Computed values

C12H8MnN2Se3Sn in P-1 was studied in r2SCAN+rVV10, where its electron DOS mass m_de equals 7.2 m_0, its electron effective density of states (Nc) at room temperature equals 4.9e+20 cm^-3, its separation between the lowest conduction band and the next one of the same spin equals 0.13 eV, its hole effective mass m_p* equals 30 m_0, its m_dh* equals 10 m_0 and its N_v at room temperature equals 7.9e+20 cm^-3.
Within r²SCAN, HgK2F6 in P-3m1 is found to have an electron DOS mass m_de of 9.7 m_0, an electron effective density of states (Nc) at room temperature of 7.6e+20 cm^-3, a separation between the lowest conduction band and the next one of the same spin of 0.09 eV, a hole effective mass m_p* of 5.0 m_0, a m_dh* of 10 m_0 and a N_v at room temperature of 8.1e+20 cm^-3.
NpHCl6 in P-1 was studied in r2SCAN+rVV10, where its electron DOS mass m_de equals 12 m_0, its electron effective density of states (Nc) at room temperature equals 9.8e+20 cm^-3, its separation between the lowest conduction band and the next one of the same spin equals 0.08 eV, its m_dh* equals 18 m_0, its N_v at room temperature equals 2e+21 cm^-3 and its VB1–VB2 splitting in the spin channel of the VBM equals 0.19 eV.
Within r²SCAN, KSeO3F in P-3m1 is found to have an electron DOS mass m_de of 0.79 m_0, an electron effective density of states (Nc) at room temperature of 1.7e+19 cm^-3, a CB1–CB2 separation of 0.74 eV, a hole effective mass m_p* of 5.1 m_0, a m_dh* of 8.0 m_0 and a N_v at room temperature of 5.6e+20 cm^-3.
Within r2SCAN+U+rVV10, CsMo3I3Cl4 in P-31c is found to have an electron DOS mass m_de of 21 m_0, an electron effective density of states (Nc) at room temperature of 2.4e+21 cm^-3, a CB1–CB2 separation of 0.00 eV, a hole effective mass m_p* of 6.6 m_0, a m_dh* of 7.5 m_0 and a N_v at room temperature of 5.1e+20 cm^-3.
Within r2SCAN+rVV10, Sn2MgPbCl8 in P2/m is found to have an electron DOS mass m_de of 2.6 m_0, an electron effective density of states (Nc) at room temperature of 1e+20 cm^-3, a CB1–CB2 separation of 0.07 eV, a hole effective mass m_p* of 1.0 m_0, a m_dh* of 1.4 m_0 and a N_v at room temperature of 4.1e+19 cm^-3.
Within r2SCAN+rVV10, PuBaTl2Cl8 in P2/m is found to have an electron DOS mass m_de of 6.0 m_0, an electron effective density of states (Nc) at room temperature of 3.7e+20 cm^-3, a separation between the lowest conduction band and the next one of the same spin of 0.00 eV, an energy distance to the bottom of the conduction band of opposite spin of 1.29 eV, a hole effective mass m_p* of 1.1 m_0 and a m_dh* of 0.87 m_0.
Within r²SCAN, RbZnBe3F9 in P-6c2 is found to have an electron DOS mass m_de of 0.63 m_0, an electron effective density of states (Nc) at room temperature of 1.2e+19 cm^-3, a CB1–CB2 separation of 1.27 eV, a hole effective mass m_p* of 18 m_0, a m_dh* of 24 m_0 and a N_v at room temperature of 3e+21 cm^-3.
UCrRbO6 in P2_1/c was studied in r2SCAN+U, where its electron DOS mass m_de equals 19 m_0, its electron effective density of states (Nc) at room temperature equals 2.1e+21 cm^-3, its separation between the lowest conduction band and the next one of the same spin equals 0.02 eV, its hole effective mass m_p* equals 43 m_0, its m_dh* equals 17 m_0 and its N_v at room temperature equals 1.7e+21 cm^-3.
PtK2Se2 in Immm was studied in r2SCAN+rVV10, where its electron DOS mass m_de equals 2.5 m_0, its electron effective density of states (Nc) at room temperature equals 1e+20 cm^-3, its CB1–CB2 separation equals 2.26 eV, its hole effective mass m_p* equals 1.7 m_0, its m_dh* equals 3.2 m_0 and its N_v at room temperature equals 1.5e+20 cm^-3.
Within r²SCAN, Ba2H3F18AsB2 in P6_3/mmc is found to have an electron DOS mass m_de of 5.5 m_0, an electron effective density of states (Nc) at room temperature of 3.2e+20 cm^-3, a CB1–CB2 separation of 0.00 eV, a hole effective mass m_p* of 25 m_0, a m_dh* of 12 m_0 and a N_v at room temperature of 1e+21 cm^-3.
Within r2SCAN+rVV10, C30H36S4 in P-1 is found to have an electron DOS mass m_de of 12 m_0, an electron effective density of states (Nc) at room temperature of 1.1e+21 cm^-3, a CB1–CB2 separation of 1.09 eV, a hole effective mass m_p* of 1.8 m_0, a m_dh* of 2.4 m_0 and a N_v at room temperature of 9.6e+19 cm^-3.